DFT results

Ga for Si in plane 5 (site 3, with 4 Si as neighbours) at a contact of amorphous Ti0.50Si0.50 on Si, wide sample 3
functional: HSE06 (our DFT code, unrelaxed)
segregation energy with respect to a bulk site: -0.95 eV
change in electron Schottky barrier height: 0.452 eV

O-covered Th(111) under a strain of -3%
functional: BEEF-vdW (VASP, free layers: 2, k points: 12, layers: 4, spin orbit: False)
O chemisorption energy at 1/4 ML: -5.12 eV

Pt hopping along O-Si⁴⁺-O at a Si(110)/SiO2 interface, model G (around 18: Si-O-Si 137° and 153°) at -0.1% strain
functional: HSE06 (VASP, on relaxed structures, cutoff ev: 600, fock grid: Normal, force limit: 0.015, mesh: 3)
hop reaction energy (E_FS − E_IS): 1.48 eV

oxygen on Ir(111)
functional: HSE06 (our DFT code, free layers: 2, k points: 12, layers: 7, spin orbit: False)
remark: may be unconverged
ΔΦ at 1/4 ML: 0.40 eV

Ga for Ge in plane 3 (site 3, with 2 Ge and 2 Si as neighbours) at a contact of amorphous Ti0.50(Si,Ge)0.50 on Si0.5Ge0.5, sample 10
functional: HSE06 (VASP, unrelaxed)
segregation energy with respect to a bulk site: -0.58 eV
change in electron Schottky barrier height: 0.475 eV

Cu Σ3(112) GB with two C interstitials (sites 1 and 2)
functional: r2SCAN
segregation energy normalized by the number of defects: -0.2 eV
γ_GB: 0.27 J/m^2
excess volume: 0.642 angstrom

O-covered Pt(111) under a strain of +7%
functional: RPA (GPAW, free layers: 2, k points: 12, layers: 4)
differential O adsorption energy from 1/2 to 1 ML: -0.53 eV

Al for Si in plane 1 (site 1, with 1 Ti and 4 Si as neighbours) at a contact of amorphous Ti0.50Si0.50 on Si, sample 23
functional: HSE06 (VASP, unrelaxed, k points: 2)
segregation energy with respect to a bulk site: -1.14 eV
change in electron Schottky barrier height: 0.227 eV

Si(001)/SiO2 interface model A, O migration path CH2-Si(4+)-CH2 (two O each replaced by CH2, around #10, Si-O-Si 134 and 118 deg, strain +7.0%)
functional: HSE06 (CP2K, on relaxed structures)
hop reaction energy (E_FS − E_IS): -0.410 eV

Mo Σ13(510) GB with interstitial O at site 1
functional: r2SCAN
excess volume: 0.315 angstrom
area-specific resistance (ASR): 0.911 fΩ m²

oxygen on a monolayer of Co on Co on Ni(111) at +3% strain
functional: the mean of r2SCAN and BEEF-vdW
O chemisorption energy at 1/4 ML: -2.73 eV
energy cost of switching the first and second atomic layers with O on the surface: 0.00 eV/atom

Σ11(113) grain boundary in copper with sulfur replacing the host atom at the small-volume site
functional: r2SCAN
segregation energy normalized by the number of defects: -0.25 eV
excess volume: 1.66 angstrom

O making the Si(0)-Si(+3)-O diffusion jump at the (111)-oriented Si/SiO2 boundary (structural model E, entry no. 50, 2.34 Å Si-Si bond, 136° Si-O-Si angle)
functional: HSE06
formation energy (reference: atom in c-Si): -0.77 eV

a Σ7(123) grain boundary in W with H in hole 2
functional: r2SCAN (our DFT code, on a learned potential's structure, mesh ang: 45)
segregation energy normalized by the number of defects: -1.00 eV
γ_GB: 1.72 J/m^2

a Σ5(310) grain boundary in Mo with C in hole 1 and C in hole 3 and S for its roomy atom and S for its tight atom, in a 3-fold cell
functional: LDA (CP2K, on a learned potential's structure)
area-specific resistance (ASR): 1.250 fΩ m²

atomic oxygen on the Sc monolayer supported on Hf(0001)
functional: BEEF-vdW (VASP, free layers: 2, k points: 12, layers: 4)
remark: may be unconverged
ΔΦ at 1/4 ML: -0.09 eV